Computed values

crystal  space group  case  theory  ¹⁷O hyperfine coupling (Axx + Ayy + Azz)/3 [MHz]  ¹⁷O dipolar hyperfine coupling T (A∥ = a_iso + 2T) [MHz]  ¹⁷O nuclear quadrupole coupling e²Qq/h [MHz]  local spin population from Voronoi analysis [electrons]
monoclinic HfO2  P21/c  Sc on Hf's site next to W on Hf's site, charge +2, spin 1/2, about C1 symmetry, nucleus: O with 3 Hf at 2.03 to 2.16 Å, 2.75 Å from the atom with the most spin  DD-PBE0 on HSE06 geometries  -8.92  -10.8  -1.34  0.062